Computed values

In₃Ca₂ [Fdd2, orthorhombic], (100) slab, 5.4 Å slab | DFT-r2SCAN | N(E) within ~0.2 eV of E_F 0.559 states/eV per atom
Pd₃Pt₃Mo [P6₃/m, hexagonal], (0001) slab, 9.0 Å slab | vdW-DF-cx | N(E) within ~0.2 eV of E_F 0.946 states/eV per atom
Zn₅Pd₄Hf [P4/mmm, tetragonal] | HSE12 | N(E) within ~0.2 eV of E_F 0.274 states/eV per atom
Ba2Sr2Ca3 [P-1], (100) surface, 7.7 Å film | r2SCAN+SOC | N(E) within ~0.2 eV of E_F 1.597 states/eV per atom
Cu₂PrGe₂ [I4/mmm, tetragonal] | HSEsol | N(E) within ~0.2 eV of E_F 0.212 states/eV per atom | spin polarization near the Fermi level -1.91 % | maximum local spin moment 2.016 Bohr magnetons; vs lab value: ordered moment = 2.53 μB (for Pr)
Y5SiSe5 [C2/m], (010) surface, 8.5 Å film | r2SCAN+SOC | N(E) within ~0.2 eV of E_F 0.331 states/eV per atom
Hf4Se [I-42d], (100) surface, 16.5 Å film | DFT-HSE06 | N(E) within ~0.2 eV of E_F 0.398 states/eV per atom
SnIrSe₄ [C2/m, monoclinic], 2D sheet, 1-layer-thick film | v2-sregTM | N(E) within ~0.2 eV of E_F 0.820 states/eV per atom
AlGaPdLa [R3m, rhombohedral], (11-20) slab, 8.5 Å slab | MGGAC | N(E) within ~0.2 eV of E_F 0.714 states/eV per atom
Ti₂ZrHf₆ [P6/mmm, hexagonal], (10-10) slab, 8.4 Å slab | DFT-PBEsol | N(E) within ~0.2 eV of E_F 1.222 states/eV per atom
Ag₂LaCa₂Ge₂, slab cut parallel to the (11-20) plane, ≈11-Å-thick layer with the outermost Ag substituted by Cu, indices in the ordered crystal's lattice basis | vdW-DF-cx | N(E) within ~0.2 eV of E_F 0.469 states/eV per atom
AgTiZr [I4mm, tetragonal] | r2SCAN+SOC | N(E) within ~0.2 eV of E_F 0.594 states/eV per atom | mean Fermi velocity ⟨v_F⟩ 3.614 10⁵ m/s